Simulation summary

With HSE06@PBE, we obtain for NbTaLi2O6 (R3, No. 146) (under 1.5 GPa pressure) a theoretical energy band gap of 5.5 eV.
With SCAN, we obtain for Ti2Au2Rb2PN3 (Fmm2, No. 42) a theoretical lowest direct bandgap of 0.970 eV.
Calculations on marcasite-type OsP2 with PBE (remark: doubtful) yield a one-third of the trace of the high-frequency dielectric tensor of 18.18.
With PBE, we obtain for a sheet of HfZrBi2Br2 a N(E) within ~0.2 eV of EF of 0.522 states/eV per atom.